Within transition-state theory on optB88-vdW//r2SCAN+rVV10, the reaction [C2H3O2]* + Mo(cht)(CO)3 → [C2H3O2]Mo(cht)(CO)2* + CO (Mo(cht)(CO)3 = tricarbonyl(cycloheptatriene)molybdenum) at a full inhibitor layer of acetic acid (bound by AcOH + OH* → C2H3O2* + H2O; 3.4 per nm²), less one molecule per cell, on amorphous SiO2 with 4.1 OH per nm² (1.45 nm² cell, gas at 10 Pa) (remark: not checked against measurements; one patch of a glass that a learned potential made; the slab has a lower form; with estimated vibrations) is found to have a base-10 logarithm of the product desorption rate constant in s⁻¹ at 250 °C of 12.6.